We ran r2SCAN+D4 on orthorhombic SiCO<sub>4</sub> in C222<sub>1</sub> (under 5 GPa pressure) and found that its calculated direct band gap is 7.271 eV.

We ran HSE06@PBE on an ultrathin sheet of InTe and found that its calculated direct band gap is 1.958 eV.

When BaTiO3 in Amm2 (-2.4% uniaxial strain along [100], other dimensions held) is calculated with DFT-PBE, the calculated direct band gap is 2.961 eV. In experiments on unstrained BaTiO3 (P4mm), the smallest direct gap is 3.05 eV (298 K, optical absorption).

When a sheet of GaTe is calculated with DFT-PBE, the calculated direct band gap is 1.631 eV.

When trigonal B<sub>2</sub>NP in P3m1 is calculated with DFT (LDA) (remark: doubtful: the gap is so narrow that the bands may be crossed or inverted), the calculated direct band gap is 1.102 eV.

When hexagonal AlBNAs in P-6m2 (under 0.5 GPa pressure) is calculated with HSEsol, the calculated direct band gap is 0.305 eV.

We ran HSE06@PBE on orthorhombic AlGaB<sub>2</sub>N<sub>4</sub> in Amm2 (-2% [001] uniaxial strain) and found that its calculated direct band gap is 4.447 eV.

When rhombohedral Li<sub>2</sub>TaNbO<sub>6</sub> in R3 (+2% (0001) biaxial strain) is calculated with HSE06@PBE, the calculated direct band gap is 5.413 eV.

When Sc3GaAlN5 in Cm (on the lattice of In3GaAlN5) is calculated with DFT (LDA), the calculated direct band gap is 1.250 eV.

We ran revPBE on Cu2O in Pn-3m and found that its calculated direct band gap is 0.621 eV. As measured, Cu2O (Pn-3m) has a band gap of 2.17 eV (cuprite).

We ran HSE06@PBE on hexagonal La<sub>2</sub>O<sub>3</sub> (-1.5% [1-100] uniaxial strain) and found that its calculated direct band gap is 5.793 eV. Measurements on La2O3 (C-form, Ia-3) find an optical gap of 5.6 eV (film, onset of strong absorption, UV absorption edge).

We ran DFT (r2SCAN) on trigonal Ba<sub>2</sub>NF in P-3m1 and found that its calculated direct band gap is 1.879 eV.